* Ti$_{4}$Ni$_{3}$PtGe$_{4}$ (space group P$\bar{4}$3m, No. 215): PBEsol bulk modulus 161 GPa
* RuPdNi$_{2}$ (space group P4/mmm, No. 123): HSE06 (remark: doubtful: a missing or small moment may come from starting with too little spin, or none) bulk modulus 233 GPa
* Ir$_{2}$Hg$_{5}$ (space group C2/m, No. 12): PBEsol bulk modulus 99 GPa
* BeCdSe$_{2}$ (space group Pmn2$_{1}$, No. 31): PBEsol bulk modulus 61 GPa
* ordered Hf$_{0.5}$Zr$_{0.5}$O (space group P321, No. 150): PBEsol bulk modulus 221 GPa
* NaSnAs (space group P3m1, No. 156): LDA bulk modulus 31 GPa
* ZrCuIn (space group P6$_{3}$/mmc, No. 194): PET-OMAD-S (machine-learned potential) bulk modulus 111 GPa
* HfMoSn2S8 (space group C2/m): PET-OMat-S (machine-learned potential) bulk modulus 33 GPa